DFT results

## a-InGaZnO4, In atom (bonded to 5 O at 2.01 to 2.18 Å), defect-free, quenched sample 1
r2SCAN with semicore states results
remark: such values missed their lab check, which had only other elements; a learned potential made the glass
¹¹⁵In quadrupole coupling C_Q (eQV_zz/h): -195 MHz

## Ru_Cu substitution at the CSL Σ5 (310)[001] symmetric tilt boundary in θ CuAl2, one solute atom per 0.91 nm²
RPBE results
remark: not checked against measurements
Rice-Wang strengthening energy per solute atom (positive = strengthening, negative = embrittling), solute in its most stable site on either fracture surface: 0.08 eV

## the second transition state in the aqueous cleavage of the Si-N bond of Si(OH)3-NHSi(OH)3 (a cluster model of silicon nitride) by HF with H3O⁺, 3 further explicit waters, etchant at 1 mol/L, its parts already together, associative path; at this point: Si-N breaks
ωB97M-V/SMD//B3LYP-D4 results
Si-N Wiberg bond order (bond to the leaving group): 0.22
IAO atomic charge at the Si centre: 1.94 e
charge of the departing N atom in the intrinsic atomic orbital basis: -1.01 e

## pseudomorphic Mo/Ti(0001)
RPBE results
remark: the same calculation in r2SCAN+rVV10 missed its lab check on wetting; the slab's magnetism may be an artefact
layer 1 addition energy per atom, relative to the equilibrium bulk metal (negative: wets): 0.44 eV
energy per atom to add ML 2, referenced to strain-free bulk metal: 0.16 eV
energy per atom to add ML 3, referenced to strain-free bulk metal: 0.36 eV
change in surface energy on adding the first monolayer, relative to the bulk metal: 0.93 J/m2
per-atom atomization energy of the first adsorbed monolayer, to free atoms and the bare substrate: 5.21 eV
energy of the substrate-capped first monolayer relative to the uncapped overlayer, per film atom: -0.44 eV